Within harmonic transition-state theory on r²SCAN+rVV10//rev-vdW-DF2, the conversion of H₂O* + O* into 2 OH* on the Rh(100) slab (remark: the same calculation in rev-vdW-DF2 missed its lab check on barriers; a lower minimum than the products' lies just after the saddle; the saddle is mainly another motion than the bond's breaking) is found to have a log₁₀(k_−1/s⁻¹), reverse step, per site with θ = 1 for each reacting adsorbate, T = 300 °C of 9.4. Within harmonic transition-state theory on r²SCAN+rVV10//rev-vdW-DF2, the reaction Ru(cod)(CO)2* → Ru(CO)2* + cod* on Ru(0001) (cod: 1,5-cyclooctadiene) (remark: the same calculation in rev-vdW-DF2 missed its lab check on barriers; a ligand is bound by another atom than usual; a much lower path may exist; DFT didn't follow the whole path; the saddle is mainly another motion than the bond's breaking) is found to have a log₁₀(k_−1/s⁻¹), reverse step, per site with θ = 1 for each reacting adsorbate, T = 300 °C of -4.5. Within harmonic transition-state theory on r²SCAN+rVV10//rev-vdW-DF2, the reaction MoCp2Cl2* + B* → MoCp2Cl* + BCl* on Mo(110) (remark: the same calculation in rev-vdW-DF2 missed its lab check on barriers; an adsorbate's ring lies on the surface, and has nearly left its metal; the barrier may be far too high, as the path may not begin at the reactant's lowest pose) is found to have a log₁₀(k_−1/s⁻¹), reverse step, per site with θ = 1 for each reacting adsorbate, T = 300 °C of -24.8. CH₃OH(ads) → CH₃O(ads) + H(ads) on Ir(211) at a F precoverage of 12.8 nm⁻² (slab area 1.09 × 10⁻¹⁴ cm² per cell) was studied in harmonic transition-state theory on RPBE//rev-vdW-DF2 (remark: the layer rearranges into a higher form than its reference, and a lower one may exist; the barrier may be far too high, as the path may not begin at the reactant's lowest pose), where its log₁₀(k_−1/s⁻¹), reverse step, per site with θ = 1 for each reacting adsorbate, T = 300 °C equals 7.9. bond scission in adsorbed SiBr₂I yielding SiBrI* + Br* on the Si/Ti-terminated (131) plane of the C54 polymorph of TiSi₂ (Miller indices for a < b < c) was studied in harmonic transition-state theory on optB88-vdW//rev-vdW-DF2 (remark: the same calculation in rev-vdW-DF2 missed its lab check on barriers; a bond is so stretched that an adsorbate may be little more than its pieces), where its log₁₀(k_−1/s⁻¹), reverse step, per site with θ = 1 for each reacting adsorbate, T = 300 °C equals 1.1. acac(ads) + N$_{2}$H$_{4}$(ads) → Hacac(ads) + NH$_{2}$NH(ads) on Pt(111) (Hacac: acetylacetone (enol), acac: acetylacetonate) was studied in harmonic transition-state theory on rev-vdW-DF2 (remark: this method missed its lab check on barriers), where its log₁₀(k_−1/s⁻¹), reverse step, per site with θ = 1 for each reacting adsorbate, T = 300 °C equals 10.4. Within harmonic transition-state theory on r²SCAN+rVV10//rev-vdW-DF2, Si₂H₆(ads) → SiH₃SiH₂(ads) + H(ads) on iPr-amd-precovered (1.3 nm⁻²) Co/Si-terminated CoSi(100) (1.56 nm² cell, iPr-amd: N,N'-diisopropylacetamidinate) (remark: the same calculation in rev-vdW-DF2 missed its lab check on clean surfaces' barriers; the slab's lower magnetic state isn't used) is found to have a log₁₀(k_−1/s⁻¹), reverse step, per site with θ = 1 for each reacting adsorbate, T = 300 °C of 2.8 and a log10 of the unblocked reaction probability per gas-surface encounter at 300 °C (no blocking by the layer) of 0.0. Cp abstraction from adsorbed AlCpCl2, giving adsorbed AlCl₂ and adsorbed Cp, on Al/Ru-terminated RuAl(110) was studied in harmonic transition-state theory on rev-vdW-DF2 (remark: this method missed its lab check on barriers; a lower minimum than the products' lies just after the saddle), where its log₁₀(k_−1/s⁻¹), reverse step, per site with θ = 1 for each reacting adsorbate, T = 300 °C equals 10.1.